When the Ca-Zr-Rh-Al compound CaZrRhAl (space group F-43m) is calculated with TASK, the mean electron mass is 0.29 m_e.
We ran DFT-r2SCAN on BaSr2I6 (space group R-3m) and found that its mean electron mass is 0.91 m_e.
We ran OFR2 on Cs2BaH4 (cesium barium hydride) (space group I4/mmm) and found that its mean electron mass is 0.75 m_e.
When Ca3Te2Se (space group Immm) is calculated with DFT-r2SCAN (remark: doubtful), the mean electron mass is 0.38 m_e.
When LaGaSe2 (lanthanum gallium selenide) (space group Pmc21) is calculated with DFT (LDA), the mean electron mass is 0.47 m_e.
We ran TM on Ba4Sr2Te3S3 (space group Cm) (remark: doubtful) and found that its mean electron mass is 0.45 m_e.
When Ba6S5Te (space group C2/m) is calculated with DFT-PBEsol (remark: doubtful), the mean electron mass is 0.41 m_e.
When BaSrMgB2O6 (space group Cm) is calculated with mTASK, the mean electron mass is 1.21 m_e.
When BaAu2SnTe2Se2 (space group C2) is calculated with rSCAN, the mean electron mass is 0.41 m_e.
We ran OFR2 on Al4GaN5 (aluminum gallium nitride) (space group Immm) and found that its mean electron mass is 0.53 m_e.
When Lu2Sc2S4Br3Cl (space group Fmm2) is calculated with r2SCAN+D3(BJ), the mean electron mass is 1.65 m_e.
We ran r2SCAN+rVV10 on Na2PbGeTeSe3 (space group Cm) and found that its mean electron mass is 0.39 m_e.
We ran DFT-PBEsol on SrLa2HfO6 (strontium lanthanum hafnium oxide) (space group R3) and found that its mean electron mass is 0.57 m_e.
We ran DFT-PBEsol on CaTlSbBr3Cl3 (space group P1) (remark: doubtful) and found that its mean electron mass is 1.06 m_e.
We ran DFT-r2SCAN on SrYAgTe3 (strontium yttrium silver telluride) (space group Cmcm) and found that its mean electron mass is 0.62 m_e.
When InGa3AlSb5 (indium gallium aluminum antimonide) (space group Imm2) is calculated with DFT-r2SCAN, the mean electron mass is 0.03 m_e.
When Y2In2Se3S3 (space group Cm) is calculated with r2SCAN+D3(BJ), the mean electron mass is 0.22 m_e.
When lithium magnesium borate (space group P-1) is calculated with r2SCAN+D3(BJ)-ATM, the mean electron mass is 0.52 m_e.
We ran DFT-r2SCAN on TlHgInCl6 (thallium mercury indium chloride) (space group P312) and found that its mean electron mass is 0.77 m_e.
We ran BEEF-vdW on In3Ga3AlP7 (indium gallium aluminum phosphide) (space group R3m) and found that its mean electron mass is 0.11 m_e.
When BaSrAsSbO6 (space group Cm) is calculated with DFT-PBEsol (remark: doubtful), the mean electron mass is 0.30 m_e.
We ran r2SCAN+D3(BJ)-ATM on Mg3Y2O6 (magnesium yttrium oxide) (space group R3m) (remark: doubtful) and found that its mean electron mass is 0.69 m_e.
We ran DFT-PBEsol on Ca3SrNb2O9 (space group P-3m1) and found that its mean electron mass is 0.73 m_e.
We ran HISS+SOC on CdHg2Zn2Se5 (cadmium mercury zinc selenide) (space group R3m) and found that its mean electron mass is 0.09 m_e.